DFT results

Q: What does r2SCAN meta-GGA give for Sc5HfPd6 (Immm)?
A: The partial DOS of Sc 3d states at EF per eV and Sc atom is 0.77, the partial DOS of Hf 5d states at EF per eV and Hf atom is 0.87 and the partial DOS of Pd 4d states at EF per eV and Pd atom is 0.21.

Task: estimate the r²SCAN+rVV10 result for La4P2Cl3 (P-3m1).
Answer: partial DOS of La 5d states at EF per eV and La atom 0.74, partial DOS of La 4f states at EF per eV and La atom 0.12, partial DOS of P 3p states at EF per eV and P atom 0.053 and partial DOS of Cl 3p states at EF per eV and Cl atom 0.040

Q: What does r2SCAN meta-GGA give for Pt2Cu5Ge (Pbam)?
A: The partial DOS of Pt 5d states at EF per eV and Pt atom is 0.36, the partial DOS of Cu 3d states at EF per eV and Cu atom is 0.13, the partial DOS of Ge 4s states at EF per eV and Ge atom is 0.093 and the partial DOS of Ge 4p states at EF per eV and Ge atom is 0.50.

Q: What does r2SCAN meta-GGA give for ZrVSn (I4/mmm)?
A: The partial DOS of Zr 4d states at EF per eV and Zr atom is 0.54, the partial DOS of V 3d states at EF per eV and V atom is 0.41, the partial DOS of Sn 5s states at EF per eV and Sn atom is 0.003 and the partial DOS of Sn 5p states at EF per eV and Sn atom is 0.079.

Task: estimate the r2SCAN meta-GGA result for YNb2Ni9 (R-3m).
Answer: partial DOS of Y 4d states at EF per eV and Y atom 0.33, partial DOS of Nb 4d states at EF per eV and Nb atom 1.09 and partial DOS of Ni 3d states at EF per eV and Ni atom 0.84

Q: What does r2SCAN meta-GGA give for YAu2Ge2 (I4/mmm)?
A: The partial DOS of Y 4d states at EF per eV and Y atom is 0.41, the partial DOS of Au 5d states at EF per eV and Au atom is 0.075, the partial DOS of Ge 4s states at EF per eV and Ge atom is 0.034 and the partial DOS of Ge 4p states at EF per eV and Ge atom is 0.22.

Task: estimate the r2SCAN meta-GGA result for ZrCu2As2 (P-3m1).
Answer: partial DOS of Zr 4d states at EF per eV and Zr atom 0.32, partial DOS of Cu 3d states at EF per eV and Cu atom 0.044, partial DOS of As 4s states at EF per eV and As atom 0.003 and partial DOS of As 4p states at EF per eV and As atom 0.083

Q: What does r2SCAN meta-GGA give for Sc2WIr5B2 (P4/mbm)?
A: The partial DOS of Sc 3d states at EF per eV and Sc atom is 0.28, the partial DOS of W 5d states at EF per eV and W atom is 1.35, the partial DOS of Ir 5d states at EF per eV and Ir atom is 0.40 and the partial DOS of B 2p states at EF per eV and B atom is 0.27.

Q: What does r2SCAN meta-GGA give for Sr2Pt4AuAs3 (P-4m2)?
A: The partial DOS of Sr 4d states at EF per eV and Sr atom is 0.27, the partial DOS of Pt 5d states at EF per eV and Pt atom is 0.37, the partial DOS of Au 5d states at EF per eV and Au atom is 0.11, the partial DOS of As 4s states at EF per eV and As atom is 0.053 and the partial DOS of As 4p states at EF per eV and As atom is 0.40.

Task: estimate the r2SCAN meta-GGA result for Ta3Nb7 (C2/m).
Answer: partial DOS of Ta 5d states at EF per eV and Ta atom 1.13 and partial DOS of Nb 4d states at EF per eV and Nb atom 1.14

Task: estimate the r2SCAN meta-GGA result for CaAgZn (Imm2).
Answer: partial DOS of Ca 3d states at EF per eV and Ca atom 0.57, partial DOS of Ag 4d states at EF per eV and Ag atom 0.034 and partial DOS of Zn 3d states at EF per eV and Zn atom 0.005

Q: What does r2SCAN meta-GGA give for GdPd2Cd (P63/mmc)?
A: The partial DOS of Gd 5d states at EF per eV and Gd atom is 0.73, the partial DOS of Gd 4f states at EF per eV and Gd atom is 0.027, the partial DOS of Pd 4d states at EF per eV and Pd atom is 0.12 and the partial DOS of Cd 4d states at EF per eV and Cd atom is 0.010.

Task: estimate the r2SCAN meta-GGA result for Fe5Al2SiB2 (Pm).
Answer: partial DOS of Fe 3d states at EF per eV and Fe atom 0.51, partial DOS of Al 3p states at EF per eV and Al atom 0.10, partial DOS of Si 3p states at EF per eV and Si atom 0.076 and partial DOS of B 2p states at EF per eV and B atom 0.064

Task: estimate the r2SCAN meta-GGA result for BaPdZnGe2 (I-4m2).
Answer: partial DOS of Ba 5d states at EF per eV and Ba atom 0.38, partial DOS of Pd 4d states at EF per eV and Pd atom 0.27, partial DOS of Zn 3d states at EF per eV and Zn atom 0.014, partial DOS of Ge 4s states at EF per eV and Ge atom 0.041 and partial DOS of Ge 4p states at EF per eV and Ge atom 0.44

Q: What does r2SCAN meta-GGA give for BaSrGa2Si2 (P63/mmc)?
A: The partial DOS of Ba 5d states at EF per eV and Ba atom is 0.69, the partial DOS of Sr 4d states at EF per eV and Sr atom is 0.50, the partial DOS of Ga 4s states at EF per eV and Ga atom is 0.020, the partial DOS of Ga 4p states at EF per eV and Ga atom is 0.26 and the partial DOS of Si 3p states at EF per eV and Si atom is 0.16.

Task: estimate the r2SCAN meta-GGA result for Hf2Mn5B4 (Fmmm).
Answer: partial DOS of Hf 5d states at EF per eV and Hf atom 0.60, partial DOS of Mn 3d states at EF per eV and Mn atom 0.58 and partial DOS of B 2p states at EF per eV and B atom 0.12

Q: What does r2SCAN meta-GGA give for BaIrPdGa2 (P4/nmm)?
A: The partial DOS of Ba 5d states at EF per eV and Ba atom is 0.43, the partial DOS of Ir 5d states at EF per eV and Ir atom is 0.56, the partial DOS of Pd 4d states at EF per eV and Pd atom is 0.24, the partial DOS of Ga 4s states at EF per eV and Ga atom is 0.077 and the partial DOS of Ga 4p states at EF per eV and Ga atom is 0.52.

Q: What does r2SCAN meta-GGA give for Bi2IrO6 (Pc)?
A: The partial DOS of Bi 6s states at EF per eV and Bi atom is 0.015, the partial DOS of Bi 6p states at EF per eV and Bi atom is 0.007, the partial DOS of Ir 5d states at EF per eV and Ir atom is 0.24 and the partial DOS of O 2p states at EF per eV and O atom is 0.061.

Q: What does r2SCAN meta-GGA give for LaIr4In6 (I-42m)?
A: The partial DOS of La 5d states at EF per eV and La atom is 0.52, the partial DOS of La 4f states at EF per eV and La atom is 0.11, the partial DOS of Ir 5d states at EF per eV and Ir atom is 0.54, the partial DOS of In 5s states at EF per eV and In atom is 0.047 and the partial DOS of In 5p states at EF per eV and In atom is 0.50.

Task: estimate the r2SCAN meta-GGA result for LaMg9Zn3 (C2/m).
Answer: partial DOS of La 5d states at EF per eV and La atom 0.99, partial DOS of La 4f states at EF per eV and La atom 0.092 and partial DOS of Zn 3d states at EF per eV and Zn atom 0.004

Task: estimate the r2SCAN meta-GGA result for Sr3Ag2Sn (Cmmm).
Answer: partial DOS of Sr 4d states at EF per eV and Sr atom 0.35, partial DOS of Ag 4d states at EF per eV and Ag atom 0.014, partial DOS of Sn 5s states at EF per eV and Sn atom 0.023 and partial DOS of Sn 5p states at EF per eV and Sn atom 0.37

Q: What does r2SCAN meta-GGA give for YZnSn2 (P4/mmm)?
A: The partial DOS of Y 4d states at EF per eV and Y atom is 0.59, the partial DOS of Zn 3d states at EF per eV and Zn atom is 0.007, the partial DOS of Sn 5s states at EF per eV and Sn atom is 0.076 and the partial DOS of Sn 5p states at EF per eV and Sn atom is 0.39.

Task: estimate the r2SCAN meta-GGA result for Pd5Zn6 (Immm).
Answer: partial DOS of Pd 4d states at EF per eV and Pd atom 0.19 and partial DOS of Zn 3d states at EF per eV and Zn atom 0.006

Task: estimate the r2SCAN meta-GGA result for PdPtP (Pnma).
Answer: partial DOS of Pd 4d states at EF per eV and Pd atom 0.25, partial DOS of Pt 5d states at EF per eV and Pt atom 0.26 and partial DOS of P 3p states at EF per eV and P atom 0.30

Task: estimate the r2SCAN meta-GGA result for La3Au5Zn6 (Immm).
Answer: partial DOS of La 5d states at EF per eV and La atom 0.94, partial DOS of La 4f states at EF per eV and La atom 0.12, partial DOS of Au 5d states at EF per eV and Au atom 0.056 and partial DOS of Zn 3d states at EF per eV and Zn atom 0.007

Task: estimate the r2SCAN meta-GGA result for Fe2Ni3Pd2 (C2/m).
Answer: partial DOS of Fe 3d states at EF per eV and Fe atom 0.68, partial DOS of Ni 3d states at EF per eV and Ni atom 0.80 and partial DOS of Pd 4d states at EF per eV and Pd atom 0.25

Task: estimate the r2SCAN meta-GGA result for BaMg2Ga6 (Immm).
Answer: partial DOS of Ba 5d states at EF per eV and Ba atom 0.26, partial DOS of Ga 4s states at EF per eV and Ga atom 0.030 and partial DOS of Ga 4p states at EF per eV and Ga atom 0.32

Task: estimate the r2SCAN meta-GGA result for Sc2HfTaC4 (P2/m).
Answer: partial DOS of Sc 3d states at EF per eV and Sc atom 0.21, partial DOS of Hf 5d states at EF per eV and Hf atom 0.14, partial DOS of Ta 5d states at EF per eV and Ta atom 0.15 and partial DOS of C 2p states at EF per eV and C atom 0.42

Task: estimate the r2SCAN meta-GGA result for HfRu2Al10 (Cmcm).
Answer: partial DOS of Hf 5d states at EF per eV and Hf atom 0.62, partial DOS of Ru 4d states at EF per eV and Ru atom 0.19 and partial DOS of Al 3p states at EF per eV and Al atom 0.10

Q: What does r2SCAN meta-GGA give for Li2Cd5O5 (C2/m)?
A: The partial DOS of Cd 4d states at EF per eV and Cd atom is 0.003 and the partial DOS of O 2p states at EF per eV and O atom is 0.022.

Q: What does r2SCAN meta-GGA give for Y6AgAu5 (Cmmm)?
A: The partial DOS of Y 4d states at EF per eV and Y atom is 0.70, the partial DOS of Ag 4d states at EF per eV and Ag atom is 0.059 and the partial DOS of Au 5d states at EF per eV and Au atom is 0.081.

Task: estimate the r2SCAN meta-GGA result for LiRh2Si2 (P4/mbm).
Answer: partial DOS of Rh 4d states at EF per eV and Rh atom 0.25 and partial DOS of Si 3p states at EF per eV and Si atom 0.18